When a Ga atom (bonded to 4 O; 2.90 Å from the defect) at an O vacancy holding one H (charge -1; as H on metal; the missing O was bonded to 2 Ga and 1 Zn; nearest metals Ga at 1.9 Å, Zn at 2.5 Å, Ga at 2.9 Å, Ga at 3.1 Å and In at 3.6 Å) in non-crystalline InGaZnO4 is calculated with r2SCAN (remark: such values missed their lab check; a learned potential made the glass; metals trap two of the electrons, and in HSE06 such forms are almost never as stable as charge +1; includes a lasting rearrangement of the glass), the ⁷¹Ga quadrupolar coupling constant C_Q is 14.2 MHz and the ηQ is 0.60.